{"compound": "W2Mo2S7Se", "space_group": "P3m1", "system": "at 1 GPa", "method": "HSE06@PBE", "calculated minimum direct band gap [eV]": 1.710}
{"compound": "BiSbTe3", "system": "two-dimensional (2D) nanosheet", "method": "PBE0@PBE", "calculated minimum direct band gap [eV]": 1.977}
{"compound": "ordered Ga0.75Al0.25P", "space_group": "#8", "method": "HSE06@PBE", "calculated minimum direct band gap [eV]": 2.602}
{"compound": "LuF3", "space_group": "#165", "system": "+1.2% uniaxial deformation along [0001]", "method": "PBE+D3", "calculated minimum direct band gap [eV]": 8.157}
{"compound": "cubic perovskite BaZrO3", "method": "HSE06@PBE", "calculated minimum direct band gap [eV]": 5.234, "experimental value": "smallest direct gap 5.3 eV (cubic perovskite, Γ-Γ)"}
{"compound": "GaSe", "system": "two-dimensional (2D) nanosheet", "method": "HSE06@PBE", "calculated minimum direct band gap [eV]": 3.102}
{"compound": "ferroelectric LiNbO3", "space_group": "R3c", "system": "-1% biaxial strain in the (10-10) plane", "method": "DFT-PBE", "calculated minimum direct band gap [eV]": 3.495, "experimental value": "unstrained LiNbO3 (R3c): smallest direct gap 3.8 eV (single crystal, optical absorption)"}
{"compound": "cubic BaTiO3", "space_group": "Pm-3m", "system": "+1.6% biaxial strain in the (001) plane, other dimensions held", "method": "GW (G0W0@PBE)", "calculated minimum direct band gap [eV]": 3.053, "experimental value": "unstrained BaTiO3 (Pm-3m): band gap 3.41 eV (thermal gap from high-temperature equilibrium conductivity (above 600 C), conductivity minimum vs PO2)"}